hexagonal MoSeTe in P$\bar{6}$m2 by SevenNet-0+D3(BJ) (machine-learned potential) → lowest optical phonon at the zone centre (negative if imaginary) 16.93 cm⁻¹
cubic ordered Sn$_{0.125}$Si$_{0.375}$Ge$_{0.5}$ in P$\bar{4}$3m, +2% biaxial strain in (001), no Poisson relaxation by GFN1-xTB (tight binding) → lowest optical phonon at the zone centre (negative if imaginary) 60.25 cm⁻¹
zinc-blende hafnium carbide, uniaxial [111] strain of -1.2% by rev-vdW-DF2 → lowest optical phonon at the zone centre (negative if imaginary) 549.4 cm⁻¹
tetragonal HgInGaTe$_4$ in I$\bar{4}$, biaxial ε$_∥$ = +1.5%, (001) plane by r2SCAN → lowest optical phonon at the zone centre (negative if imaginary) 38.77 cm⁻¹
AuSbO2 in P4mm by PBE → lowest optical phonon at the zone centre (negative if imaginary) 52.51 cm⁻¹
AuCu3-type LuGa$_3$ by BLYP → lowest optical phonon at the zone centre (negative if imaginary) 78.75 cm⁻¹
dhcp palladium in P6$_3$/mmc, biaxial ε$_∥$ = +1%, (0001) plane by PET-OMat-S (machine-learned potential) → lowest optical phonon at the zone centre (negative if imaginary) 54.58 cm⁻¹
SnSi3 in P3m1, +1.2% uniaxial strain along [1-100] by PET-MAD-S 1.6 (machine-learned potential) → lowest optical phonon at the zone centre (negative if imaginary) 81.30 cm⁻¹
Sn2CGe in R3m by PET-OMat-S (machine-learned potential) → lowest optical phonon at the zone centre (negative if imaginary) 30.60 cm⁻¹
C15 CaAl$_2$, under an applied pressure of 2 GPa by CHGNet 0.3.0 (machine-learned potential) → lowest optical phonon at the zone centre (negative if imaginary) 115.2 cm⁻¹
monoclinic Fe$_2$CoMn in P2/m by PET-OMat-S (machine-learned potential) → lowest optical phonon at the zone centre (negative if imaginary) 165.1 cm⁻¹
rhombohedral ordered Ga$_{0.5}$Al$_{0.5}$As$_{0.5}$Sb$_{0.5}$ in R3m, biaxial ε$_∥$ = +1.6%, (0001) plane by PET-OMAD-S (machine-learned potential) → lowest optical phonon at the zone centre (negative if imaginary) 55.01 cm⁻¹
orthorhombic tin monoxide in Pmn2$_1$, uniaxial strain ∥ [001]: +1%, transverse dimensions constant by PBE+D3(BJ) → lowest optical phonon at the zone centre (negative if imaginary) 95.58 cm⁻¹
tetragonal tin dioxide in P4$_2$/mnm, in the WO$_2$ lattice by r2SCAN → lowest optical phonon at the zone centre (negative if imaginary) -47.49 cm⁻¹
orthorhombic ordered In$_{0.5}$Al$_{0.5}$As$_{0.5}$Sb$_{0.5}$ in Pmm2, +1.5% biaxial strain in (100), no Poisson relaxation by SevenNet-0+D3(BJ) (machine-learned potential) → lowest optical phonon at the zone centre (negative if imaginary) 72.24 cm⁻¹
Tl2BrCl in P4/mmm by PBEsol → lowest optical phonon at the zone centre (negative if imaginary) 13.25 cm⁻¹, mean electronic relative permittivity 6.264, long-wavelength refractive index (mean over directions) 2.503
D019 Ti$_3$Ga by SevenNet-l3i5 (machine-learned potential) → lowest optical phonon at the zone centre (negative if imaginary) 108.0 cm⁻¹
orthorhombic ScPb$_2$TaO$_6$ in Pmm2 by PBEsol → lowest optical phonon at the zone centre (negative if imaginary) -79.95 cm⁻¹
monoclinic ordered AgInSe$_{0.5}$S$_{1.5}$ in C2 by PET-MAD-S 1.6 (machine-learned potential) → lowest optical phonon at the zone centre (negative if imaginary) 17.04 cm⁻¹
monoclinic SnSSe in Cc by PBE+D3(BJ) → lowest optical phonon at the zone centre (negative if imaginary) 45.22 cm⁻¹
trigonal lithium hexafluorozirconate by PBE → lowest optical phonon at the zone centre (negative if imaginary) 161.9 cm⁻¹, mean electronic relative permittivity 2.323, long-wavelength refractive index (mean over directions) 1.524, birefringence (extraordinary less ordinary index) 0.012
cubic perovskite CsHgCl$_3$, uniaxial [110] strain of +1.5% by PBE+D3(BJ) → lowest optical phonon at the zone centre (negative if imaginary) 35.33 cm⁻¹
NaMg4LaAs4 in P2/m by PBEsol → lowest optical phonon at the zone centre (negative if imaginary) 80.09 cm⁻¹
trigonal MgMnTe$_2$ in P3m1 by PET-OMat-S (machine-learned potential) → lowest optical phonon at the zone centre (negative if imaginary) 20.55 cm⁻¹
trigonal ordered Cd$_{0.5}$Hg$_{0.5}$Se$_{0.5}$Te$_{0.5}$ in P3m1 by PET-MAD-S 1.6 (machine-learned potential) → lowest optical phonon at the zone centre (negative if imaginary) 20.87 cm⁻¹
MgZnIn4O8 in F-43m by PBE → lowest optical phonon at the zone centre (negative if imaginary) 79.44 cm⁻¹, mean electronic relative permittivity 4.409, long-wavelength refractive index (mean over directions) 2.100, birefringence (extraordinary less ordinary index) 0.000
HfTeF2 in P4/mmm by PBEsol → lowest optical phonon at the zone centre (negative if imaginary) -108.3 cm⁻¹
InGa5As6 in P3m1, -2% uniaxial strain along [0001] by GFN1-xTB (tight binding) → lowest optical phonon at the zone centre (negative if imaginary) 19.76 cm⁻¹
CuPt-ordered Ga$_{0.5}$Al$_{0.5}$As in R3m, uniaxial [0001] strain of -0.75% by PET-OMat-S+D3(BJ) (machine-learned potential) → lowest optical phonon at the zone centre (negative if imaginary) 58.99 cm⁻¹
orthorhombic Be$_3$PBi in Pmm2 by PET-OMat-S (machine-learned potential) → lowest optical phonon at the zone centre (negative if imaginary) -53.84 cm⁻¹
monoclinic lanthanum tantalate in P2/c, uniaxial strain ∥ [001]: +1%, transverse dimensions constant by PBEsol → lowest optical phonon at the zone centre (negative if imaginary) 100.8 cm⁻¹
germanium dibromide, freestanding sheet by PET-OMAD-S (machine-learned potential) → lowest optical phonon at the zone centre (negative if imaginary) 67.35 cm⁻¹